When MgPdIn intermetallic (space group Pnma) is calculated with r2SCAN, the ⟨V_Bader⟩(Mg) is 6.4 Å³, the ⟨V_Bader⟩(Pd) is 26.4 Å³ and the ⟨V_Bader⟩(In) is 23.0 Å³.